Computed values

[MS-B86bl] monoclinic AsSb5 (space group Cm), -0.8% biaxial strain parallel to (001): N(E) within ~0.2 eV of EF = 0.096 states/eV per atom
[DFT (PBEsol)] tetragonal ZrPt6Cu (space group P4/mmm), at 16 GPa: atomic volume = 14.3 Å³ per atom
[DFT (PBEsol)] delafossite AgInO2 (space group R-3m), shear strain of +3.6% between the [11-20] and [0001] directions (remark: doubtful: the gap is so narrow that the bands may be inverted): effective mass of electrons = 0.30 m_e
[HSE06 hybrid DFT] monoclinic ordered Sc2Te0.5Se2.5 (space group C2), +3.6% uniaxial deformation along [100]: distance from tellurium to the furthest atom in its first coordination sphere = 2.888 Å, average transverse strain = -1.112 %
[AK13] rhombohedral MgPb3Se2Te2 (space group R3m): harmonic average of the effective mass of holes over crystal directions = 0.220 m_e
[HSE06+D3(BJ)] NO (space group P21/c): computed E_gap = 4.28 eV
[r²SCAN+rVV10] SnW3Se5Te3 (space group P3m1): atomic volume = 24.5 Å³ per atom
[MACE-MPA-0+D3(BJ) (machine-learned potential)] C2H6Zn (space group P21/c), at 2 GPa (remark: doubtful: it relaxed to a cell whose proportions differ from the given one's by over 8%; without LO-TO splitting): maximum zone-center phonon frequency (no LO-TO splitting) = 3034 cm⁻¹
[DFT (PBEsol)] orthorhombic Pd5AuCu8 (space group Amm2), at 5 GPa: atomic volume = 12.6 Å³ per atom
[DFT (PBEsol)] cementite-type Ni3C: E_form = 0.04 eV per atom [experiment: Ni3C (R-3c): formation enthalpy 9.2 kcal/mol (298 K)]
[evGW0@r²SCAN] CsSbN2 (space group Fd-3m), at 4 GPa: computed E_gap = 2.35 eV
[DSH] triclinic C13H12N2O2 (space group P-1), at 3 GPa: computed E_gap = 4.79 eV
[r2SCAN meta-GGA] orthorhombic ordered Mg0.5Hg0.5Te (space group Pmn2_1), +1.5% axial strain along [010] at fixed cross-section: effective mass of electrons = 0.10 m_e
[vdW-DF3-opt2] cubic CaGeS2 (space group Fd-3m) (remark: without LO-TO splitting): maximum zone-center phonon frequency (no LO-TO splitting) = 259 cm⁻¹
[DFT (PBEsol)] orthorhombic Ag2Te3 (space group Fdd2): bulk elastic modulus = 39 GPa
[r2SCAN meta-GGA] trigonal Ti5Mo4 (space group P-3m1), -1.2% biaxial strain parallel to (10-10): atomic volume = 15.9 Å³ per atom
[MS1] tetragonal Nb2MnFeIr2Al2 (space group P-4m2), ε_biax = +1.5% in the (001) plane, all other strains zero: computed E_gap = 0.00 eV
[DFT (PBEsol)] rhombohedral MgHg6Te7 (space group R3m): atomic volume = 34.4 Å³ per atom
[DFT (PBEsol)] tetragonal Ir2PdZn5 (space group I4/mmm): N(E) within ~0.2 eV of EF = 0.268 states/eV per atom
[DFT-LDA] C18H8N4Te2 (space group C2/m), at 1 GPa: N(E) within ~0.4 eV of EF = 0.167 states/eV per atom
[HSE06 hybrid DFT] orthorhombic BaBF5 (space group Pmn2_1), ε_biax = +1.5% in the (001) plane, all other strains zero: computed minimum vertical band gap = 9.674 eV
[r2SCAN meta-GGA] tetragonal NpAsTe (space group P4/nmm), +3% uniaxial deformation along [001]: N(E) within ~0.2 eV of EF = 1.373 states/eV per atom, near-EF spin polarization = 89.78 %, largest on-site spin moment = 3.631 μB
[PET-OMat-S (machine-learned potential)] rhombohedral NaRhSe2 (space group R-3m): elastic constant C44 = 19.32 GPa, Poisson's ratio (Voigt–Reuss–Hill average) = 0.293, polycrystalline longitudinal sound velocity = 3.945 km/s, vt (polycrystal) = 2.134 km/s, Debye temperature from elastic wave velocities = 257.3 K
[DFT (PBEsol)] CrFe2Te4 (space group C2/m): atomic volume = 19.6 Å³ per atom